Calculated properties

[MS-B86bl] Pt6SiGe in I-42m (remark: doubtful: it includes the strain energy of another functional's geometry): alloy formation enthalpy from the I4/mcm parent compounds Pt₃Ge and Pt₃Si = 3.368 meV/atom
[r2SCAN] Pt₁₂SiGe₃ in P4̄2m, no. 111 (remark: doubtful: the cell and its end members may not have kept one structure): alloy formation enthalpy from the I4/mcm parent compounds Pt₃Ge and Pt₃Si = 2.409 meV/atom
[HSE12s] Pt₁₂Si₃Ge in P4̄2m, no. 111 (remark: doubtful: the cell and its end members may not have kept one structure): alloy formation enthalpy from the I4/mcm parent compounds Pt₃Ge and Pt₃Si = 2.286 meV/atom